At the r2SCAN+rVV10 with the gap of HSE06, with independent particles level, chalcopyrite silver aluminum disulfide shows a k (film, λ = 193 nm) of 1.33 and a film refractive index at 193 nm of 2.64.

According to r2SCAN, with independent particles, Al6 Fe5 [I4/mmm] has a k (film, λ = 193 nm) of 2.49 and a film refractive index at 193 nm of 2.06.

At the r2SCAN+U with the gap of HSE06, with independent particles level, MnSi2O6 [P42/mnm] shows a k (film, λ = 193 nm) of 1.38 and a film refractive index at 193 nm of 2.09.

According to r2SCAN, with independent particles, MoSi2-type Zr2Pd [I4/mmm] has a k (film, λ = 193 nm) of 2.31, a film refractive index at 193 nm of 1.23 and a thickness for OD 3 at 193 nm of 48 nm.

According to r2SCAN+rVV10, with independent particles, Bi1 La3 Te2 [Cmmm] has a k (film, λ = 193 nm) of 2.00 and a film refractive index at 193 nm of 1.72.

According to r2SCAN+rVV10, with independent particles, As1 Ga4 Sb3 [R3m] has a k (film, λ = 193 nm) of 2.43, a film refractive index at 193 nm of 0.91 and a thickness for OD 3 at 193 nm of 46 nm.

At the r2SCAN, with independent particles level, Mn3 Pt7 [C2/m] shows a k (film, λ = 193 nm) of 1.69 and a film refractive index at 193 nm of 1.38.

According to r2SCAN with the gap of HSE06, with independent particles, Ir1 O12 Y6 [R-3] has a k (film, λ = 193 nm) of 0.42 and a film refractive index at 193 nm of 2.53.